Calculated properties

According to r²SCAN ΔSCF on HSE06 geometries, an In atom (bonded to 4 O at 2.01 to 2.18 Å; 2.3 Å from the defect's centre; 1.1 Å into the amorphous In3GaZn2O8 from the interface) at an O vacancy (charge +2; 0.6 Å into the amorphous In3GaZn2O8 from the interface) in a stack of a-Al₂O₃ on a-In₃GaZn₂O₈ (remark: atoms' shifts narrowly missed their lab check; one small model of the interface; includes a wider rearrangement of the stack; atoms move off their sites) has a defect-induced shift in the In 3d binding energy of the same atom of 0.72 eV.

At the HSE06 on r²SCAN geometries level, an O vacancy (charge +1) in amorphous InGaZnO₄ with a low mass density of 4.75 g cm⁻³ (remark: not checked against measurements; a learned potential made the glass; such forms are almost never the stable ones; some sites may ionize in a larger cell) shows a square root of the second central moment of the full In, Ga and H EPR hyperfine pattern (mean over 33 sites) of 302.5 mT, a standard deviation σ of the entire electron paramagnetic resonance spectrum due to indium, gallium and hydrogen hyperfine splittings, smallest of 33 sites of 53.1 mT, a square root of the second central moment of the full In, Ga and H EPR hyperfine pattern, maximum over 33 sites of 738.4 mT and a 1σ spread among 33 sites in the standard deviation of the whole electron spin resonance pattern due to indium, gallium and hydrogen hyperfine splittings of 183.8 mT.

At the r²SCAN on r²SCAN+rVV10 geometries level, a surface Hf atom (bonded to 6 O, and to O of the adsorbate; 1.1 Å below the adsorbate-free surface's top heavy atom) beside the adsorbed product of the step O-H* + Ti(OiPr)4 → O-Ti(OiPr)3* + iPrOH on hydroxylated m-HfO₂(001) at a bridging OH coverage of 7.6 nm⁻² (adsorbed at an areal density of 0.95/nm²) (remark: the product may have lower forms) shows a ground-state QTAIM charge of Hf of 2.65 e and a net Bader charge of the core-ionized hafnium atom, core-hole charge included of 2.80 e.

According to r²SCAN on r²SCAN+rVV10 geometries, a surface Co atom (bonded to 9 Co, and to C of the adsorbate; 0.1 Å above the adsorbate-free surface's top heavy atom; one of 2 alike) beside the adsorbed product of the step Co(C5H5)(CO)* → Co(C5H5)* + CO* (earlier: CoCp(CO)2 dissociates at its bond to CO) on bare Co(0001) surface (adsorbed at an areal density of 1.19/nm²) (remark: the product may have lower forms) has a ground-state QTAIM charge of Co of -0.02 e, a net Bader charge of the core-ionized cobalt atom, core-hole charge included of -0.07 e, a site-resolved Co spin moment in the electronic ground state of 1.08 μ_B and a local spin moment m_s(Co) with the core hole present of 0.23 μ_B.

According to r²SCAN+rVV10, the ligand transfer F* + SiCl(CH3)3 → Cl* + SiF(CH3)3, which hands Cl to a top Sc atom (originally bonded to 5 F) on five-coordinate site of ScF₃(100) (cell area 1.62 nm²) (remark: this method missed its lab check on barriers) has an activation barrier relative to the adsorbed state of 0.71 eV, a transition-state energy vs. reactants at infinite separation of -0.38 eV and a barrier for the reverse step, starting from the adsorbed products of 0.86 eV.

At the r2SCAN meta-GGA level, an O atom (bonded to 4 Ga; to 3 Ga without the defect; 3.40 Å from the defect) at an O vacancy holding one H (charge +1; as H on metal; the missing O was bonded to 3 Ga; nearest metals Ga at 1.8 Å, Ga at 2.0 Å, Ga at 2.1 Å, Ga at 3.1 Å and Ga at 3.6 Å) in non-crystalline In-Ga oxide of metal composition In:Ga = 1:5 (remark: such values missed their lab check; a learned potential made the glass) shows a ¹⁷O quadrupolar coupling constant C_Q of -2.20 MHz and a quadrupolar asymmetry of 0.89.

At the rev-vdW-DF2 level, a layer of atomic F on the Mo/Si-terminated tetragonal MoSi2(110) surface (9.3 × 10¹⁴ F atoms/cm²) (remark: this method missed its lab check on pure metals; metastable, as a structure with a displaced host atom lies lower) shows an average adsorption energy per F atom relative to HF(g) − ½ H₂(g), negative if exothermic of -0.83 eV.

At the r2SCAN meta-GGA level, a defect pair of an Al atom occupying a Si lattice site and F in an interstitial position in quartz (SiO₂) (P3₂21, trigonal) (overall spin moment 0 μB when the defect charge is 0, 1 μB when it is -1) (remark: the same atoms are lower as another defect; a lower electronic state was found; such energies were too low in their lab check) shows a vertical photoluminescence energy for electron capture at charge 0 of 0.96 eV and an optical ionization energy (vertical) for hole detrapping from charge 0 of 5.64 eV.

According to LC-ωPBE-D3(BJ)/SMD//B3LYP-D4, the Si-O bond hydrolysis of Si(OH)₃-OH with HF assistance in aqueous medium (3 extra explicit H2O, [etchant] = 1 M, associative pathway) (remark: this method missed its lab check; the change with temperature is unreliable) has a per-bond log10 TST rate (rate in s⁻¹) for 1 M etchant at T = 80 °C of -1.0.

According to r²SCAN molecular dynamics, the recoil ejection of Br from the surface of initially clean Mo(110) surface with Br at a coverage of 3.6 × 10¹⁴ cm⁻² (4.458 eV Br recoil perpendicular to and away from the surface, outermost site, 3 Br–Mo surface bonds, cell area 0.84 nm², 0 K, one run) has a Br rise (t = 16.5 fs) of 0.53 Å, a Br rise (t = 35.34 fs) of 1.06 Å, a Br rise (t = 53.53 fs) of 1.50 Å, a Br rise (t = 79.4 fs) of 2.03 Å, a Br rise (t = 110.61 fs) of 2.57 Å and a Br rise (t = 140.23 fs) of 3.00 Å.

According to r2SCAN meta-GGA, an isolated 1.3 nm thick (110) slab of cubic Al₃Sc (Pm3̄m, cubic) (9 atomic layers thick, Al-terminated top and bottom, top side covered with 4.2 ordered H adatoms per nm²) has a DOS(E_F) normalised by the number of atoms in the conductor of 0.386 states/(eV atom).

At the LAK on r²SCAN geometries level, an H atom (of a hydroxyl; nearest O at 0.995 and 1.65 Å; its O has Zn at 1.96 Å (which has 5 O), Ga at 2.07 Å (4 O), Zn at 2.09 Å (4 O)) at interstitial H (charge -1; as a hydroxyl; nearest metals Zn at 2.4 Å, In at 2.6 Å, Ga at 2.6 Å, Ga at 2.6 Å and Zn at 2.7 Å) in amorphous 1:3:6 indium-gallium-zinc oxide (remark: such values missed their lab check, which had only other elements; a learned potential made the glass; metals trap two of the electrons, and in HSE06 such forms are almost never as stable as charge +1) shows a nuclear quadrupole coupling constant C_Q of ²H of 0.197 MHz and a quadrupolar asymmetry of 0.06.

According to optB86b-vdW on r²SCAN geometries, Nb migration by the vacancy mechanism in TiB2 (P6/mmm) (on Ti's site, paired with a vacancy of Ti) (remark: the same calculation in r2SCAN missed its lab check; may not be converged with the cell's size) has a Q at fixed vacancy concentration of 6.94 eV.

According to RPBE on r²SCAN geometries, a Ga atom occupying a Mo lattice site in orthorhombic Mo₂C (Pbcn, orthorhombic) (chemical potentials bounded by the elemental phases or spontaneous vacancy formation, competing compounds not considered) (remark: not checked against measurements) has a dissolution energy of Ga from bulk Ga (Mo-rich) of 1.80 eV and a dissolution energy of Ga from bulk Ga (C-rich) of 1.53 eV.

According to r²SCAN+rVV10, a bilayer of α-In2Se3-type In2Te3 (fourfold side up) on α-In2Se3-type In2Te3 (fourfold side down) with its upper layer shifted 7/12 of the cell's long diagonal from AbBcA AbCcA stacking (sites lettered from the bottom, anions in capitals, AbBcA BcAaB is at 1/3) (remark: not checked against measurements; a layer's own planes slip at some shifts, so it may keep its form only by symmetry) has an energy relative to AbBcA BcAaB stacking of 28.20 meV per unit cell and a vertical separation between the closest atomic planes of neighboring layers of 3.381 Å.

At the r²SCAN+rVV10 level, the reaction Al(CH3)2* → AlCH3* + CH3* (decomposition of an adsorbed fragment; the group's CH3 moves to a surface Ga atom that is bonded to its site, and its Al atom bonds to a surface P atom that is two bonds from its site) at two bonded surface atoms (Ga-CH3 and P-Al(CH3)2) on otherwise clean GaP(110) surface (simulation cell of area 1.25 nm²) (remark: its k-points omit Γ, so the gap may be too wide; the initial surface has a lower form; the surface rearranged as it relaxed) shows a position of the slab's highest filled level on the vacuum scale prior to the reaction step of -5.31 eV and a slab ε_LUMO referenced to the vacuum level (before reaction) of -3.39 eV.

At the optB88-vdW//rev-vdW-DF2 level, atomic H adsorbed on Ru/Si-terminated CsCl-type RuSi(110) precovered with 12.3 H per nm² (A = 0.97 nm²) (remark: the same calculation in rev-vdW-DF2 missed its lab check on clean surfaces) shows a ΔE_f (vs. H₂(g)) of 0.05 eV and an E_ads − E_ads(clean surface), positive if weaker of 0.24 eV.

At the rev-vdW-DF2 with HSE06 band edges level, Ag in an interstitial position in cubic Dy₂O₃ (using elemental reference phases for the atomic chemical potentials) (remark: a lower state may be missing; the guest's 4f shell is frozen; not checked against measurements) shows an energy of defect formation with the Fermi level at the gap centre of 3.14 eV and a most stable charge state with the Fermi level at midgap of 1 e.

According to RPBE on r²SCAN+rVV10 geometries, single Zn atom on Te-deficient freestanding monolayer 1H-MoTe₂, one Te atom removed from the top surface (remark: not checked against measurements; assumes that the spin changes freely) has a permeation barrier through the sheet from the upper side, relative to the adsorption site where the atom lands of 2.74 eV and an out-of-plane diffusion barrier across the sheet from the bottom side, from the landing site of 1.88 eV.

According to r²SCAN+rVV10, the reaction Hf-O + H2 → Hf-H + H-O of one molecule with one Hf-O bond in amorphous La2Hf2O7 (at one 1.98 Å bond picked for a low transition state, with the attacked Hf bonded to 6 O, and the leaving O to 1 Hf and 2 La at angles of 106° and 128° to the bond) (remark: barely checked against measurements; a learned potential made the glass; other bonds change too; probably about 0.2 eV too low, to judge by coupled cluster on molecules; the search is unsure in glasses with a metal; the attacked bond doesn't fully break) has a transition-state energy above the molecule's lowest state beside the bond of 0.69 eV.

At the r²SCAN on r²SCAN+rVV10 geometries level, a surface Si atom (bonded to 3 Si, and to Cl of the adsorbate; 0.4 Å below the adsorbate-free surface's top heavy atom) beside reacted MoO2Cl2 (split into ClMoO2 (on Si) and Cl (on Si)) on adsorbate-free Si(100) with buckled Si-Si dimers in a p(2×2) arrangement (adsorbed at an areal density of 0.85/nm²) (remark: other products may be lower) shows a ground-state QTAIM charge of Si of 0.55 e and a net Bader charge of the core-ionized silicon atom, core-hole charge included of -0.59 e.

At the HSE06 + one-dimensional multiphonon theory level, a defect pair of a N atom occupying an O lattice site and a Ga-site vacancy in β-Ga₂O₃ (with the Ga site 4-coordinated by O (⟨d⟩ = 1.84 Å) and the O site 3-coordinated by Ga (⟨d⟩ = 1.87 Å), net spin moment 2 μ_B at q = 0, 1 μ_B at q = -1) (remark: one charge is never the lowest (negative U); the host also self-traps holes; from an extrapolated curve; other routes probably dominate; such values missed their lab check badly, and real capture can be far faster) shows a direct non-radiative multiphonon capture cross-section for holes at room temperature, defect initially in charge state -1 of 9.9e-18 cm², a direct non-radiative multiphonon capture cross-section for holes at 150 K, defect initially in charge state -1 of 2.8e-18 cm², a direct non-radiative multiphonon capture cross-section for holes at 450 K, defect initially in charge state -1 of 3.8e-17 cm², a C_p (300 K, direct multiphonon capture, defect charge q = -1 before capture) of 6e-11 cm³/s and an E_a(σ_p) near 300 K, q = -1 before capture of 0.07 eV.

At the RPBE level, a single Al atom adsorbed on the Ir(111) surface at a biaxial tensile strain of 3% (remark: not checked against measurements) shows an E_a for hopping along the fast-diffusion direction of 0.321 eV.

At the HSE06 hybrid DFT level, a defect pair of a Cu atom occupying a Zn lattice site and a S atom occupying an O lattice site in wurtzite ZnO (P6₃mc, hexagonal) (charge 0, spin 1/2, about Cs symmetry, nucleus: O with 4 Zn at 1.98 to 1.99 Å, 2.85 Å from the atom with the most spin) shows an oxygen-17 hyperfine interaction tensor eigenvalue closest to zero of -2.52 MHz, a ¹⁷O HFC principal value A_ii (second largest in magnitude) of -2.52 MHz, a ¹⁷O A-tensor eigenvalue of largest magnitude of -7.23 MHz and an A_iso^core(¹⁷O) of 1.01 MHz.

According to rev-vdW-DF2 with HSE06 band edges, Y on Sb's site in stibnite Sb2S3 (Pnma) (on the 4c site with 5 S neighbours at a mean 2.70 Å, with the pure elements as reservoirs) (remark: a lower state may be missing; not checked against measurements) has an energy of defect formation with the Fermi level at the gap centre of -4.44 eV and a most stable charge state with the Fermi level at midgap of 0.00 e.

At the r2SCAN meta-GGA level, a C atom occupying an O lattice site in HfZrO₄ (Pc, monoclinic) (2Hf+2Zr-coordinated O site (mean 2.19 Å), net spin polarization 0 μB in the +2 charge state and 1 μB in the +1 charge state, +2 state taken in its metastable configuration) (remark: one charge is never the lowest (negative U)) shows a configuration-coordinate difference ΔQ between the q = +2 and q = +1 equilibrium geometries of 3.03 amu^½ Å and a max. atomic displacement, +2/+1 of 0.26 Å.

At the HSE06 hybrid DFT level, V_Si with 3 H atoms added, near the interface of Si₃N₄ on Si(001) (in the silicon, 3.8 Å away from interface 1) (remark: one site in one model) shows a net magnetic moment (spin only) in charge state +1 of 0.00 μ_B.

According to HSE06 hybrid DFT, an O vacancy near the interface of amorphous La2O3 on amorphous SiO2 (1.5 Å into the amorphous La2O3 from interface 2, total charge +1, reaction: H in the O vacancy → the vacancy + H on a nearby anion) (remark: one path at one site in one model; a lower spin state wasn't relaxed; not checked against measurements) has a forward barrier height of 2.59 eV, a reverse barrier of 0.59 eV and a reaction energy, ΔE of 2.01 eV.

According to DFT (PBEsol), the band of the Ti-O stretch of O bonded to Mo and Ti (mixed with the Mo-O stretch of O bonded to Mo and Ti; the higher in wavenumber of 2 such; one mode per cell) at the reacting site after the step MoO2Cl2 → MoO2Cl* + Cl* on bare TiN(100) surface with no adsorbates (simulation cell of 1.2 nm²) (remark: the product may have lower forms) has a mean bond distance of the stretching bonds of 1.974 Å.

At the HSE06 hybrid DFT level, a defect pair of a S atom occupying an As lattice site and an As-site vacancy in ZB GaAs (overall spin moment 1 μB when the defect charge is +1, 0 μB when it is 0) (remark: one charge is never the lowest (negative U); one vibration describes it poorly; from an extrapolated curve; such barriers missed their lab check, and real ones can be far lower) shows a Marcus barrier for hole capture in charge state 0 of 0.00 eV.

According to PBEsol on r²SCAN geometries, Ge impurity in cubic ZrC (Fm3̄m, cubic) (chemical potentials bounded by the elemental phases or spontaneous vacancy formation, competing compounds not considered) (remark: the same calculation in r2SCAN missed its lab check; this route is in doubt) has a Zr-rich equilibrium activation enthalpy of diffusion via V_Zr, with its most stable site as the zero of energy of 13.37 eV and an activation energy for Zr-vacancy-mediated diffusion at equilibrium under C-rich conditions, referenced to the most stable site of 10.47 eV.

At the HISS level, a Sn atom occupying a La lattice site in hexagonal La₂O₃ (spin-polarized, total moment 0 μB at charge state +1 and 1 μB at charge state 0, not the lowest-energy structure but a metastable one at charge state +1) (remark: one charge is never the lowest (negative U); the host also self-traps holes; such values missed their lab check) shows a vertical photoluminescence energy for hole capture at charge 0 of 2.03 eV and an optical ionization energy (vertical) for hole detrapping from charge +1 of 5.07 eV.